When TiSi2O6 [C222] (+2.4% biaxial strain in the (100) plane) is calculated with GLLB-SC (remark: doubtful), the me* is 4.13 m_e.

In the lab, unstrained MnZn3 (α) shows an ordered moment of 2.5 μB (for Mn, neutron diffraction). We ran DFT-PBEsol on MnZn3 [No. 123] (+1.6% biaxial strain in (001), no Poisson relaxation) and found that its DOS near EF (about ±0.4 eV) is 0.418 states/eV per atom, its largest on-site spin moment is 2.703 μ_B, its strain energy is 3.814 meV/atom and its average in-plane normal stress (+ tensile, − compressive) is 3.525 GPa.